crystal; symmetry; case; experimental value; functional; result
ThRuBi; F-43m; -; -; PBEsol; resistivity at 300 K of a square wire 8 nm wide 145.6 μΩ cm
KCoO2; R-3m; temperature: 300; -; r2SCAN+U; "lattice thermal conductivity in its best direction at 300 K by the Boltzmann equation in r2SCAN+U 40.87 W/(m K); lattice thermal conductivity in its worst direction at 300 K by the Boltzmann equation in r2SCAN+U 15.92 W/(m K); ratio of the best direction's lattice thermal conductivity to the worst's at 300 K by the Boltzmann equation in r2SCAN+U 2.57; mean lattice thermal conductivity with one isotope of each element at 300 K by the Boltzmann equation in r2SCAN+U 33.27 W/(m K); mean width of the phonons, as a share of their frequency, at 300 K by the Boltzmann equation in r2SCAN+U 0.6 %; share of the lattice thermal conductivity that is tunnelling between modes at 300 K by the Boltzmann equation in r2SCAN+U 0.0 %"
W18BeAl2Si3; Pmmm; -; -; r²SCAN; energy of formation -0.05 eV/atom
Ga3BO6; Pna21; -; -; r²SCAN; mean electron mass 0.35 m_e
LuBiMoO6; Pca21; -; -; PBEsol; energy of formation -2.31 eV/atom
Th2AsS; R-3m; -; -; r²SCAN; volume 25.3 Å³/atom
RbInH4; I41/a; -; -; r2SCAN+rVV10; volume 17.9 Å³/atom
TlGaS2; I4/mcm; -; "TlGaS2 (C2/c): density = 5.72 g/cm³ (single crystal, 293 K); TlGaS2 (monoclinic, C2/c): smallest direct gap = 2.62 eV (single crystal, low temperature, exciton peak plus estimated exciton binding energy, exciton absorption)"; HSE06; "computed least direct gap 1.33 eV; density 5.76 g/cm³; energy above competing phases 47 meV/atom"
Y2P; R-3m; -; -; r²SCAN; volume 27.7 Å³/atom
InSn; P213; -; -; r²SCAN; volume 27.9 Å³/atom
Pt4B; R3c; -; -; time-dependent r2SCAN; main peak of electron energy loss by TDDFT 31.9 eV
LuHO (lutetium oxyhydride); F-43m; -; -; r2SCAN+rVV10; "density 9.46 g/cm³; energy above competing phases -22 meV/atom; cohesive energy 5.77 eV/atom"